| compound | system | method | mean bond length from Ge to the ligand's carboxyl O [Å] | mean bond length from Ge to the ligand's amine N [Å] | mean bond length from Ge to hydroxide [Å] | number of hydrogen bonds donated to the outer waters | number of hydrogen bonds accepted from the outer waters |
|---|---|---|---|---|---|---|---|
| [Ge(C<sub>2</sub>H<sub>4</sub>NO<sub>2</sub>)<sub>2</sub>(OH)<sub>3</sub>]⁻(aq) | octahedral, singlet, ligand bound by 2 amine N and 1 carboxyl O; ligand, in any protonation state: glycinate | B3LYP-D4/C-PCM with 12 explicit outer waters | 1.974 | 2.070 | 1.868 | 3 | 9 |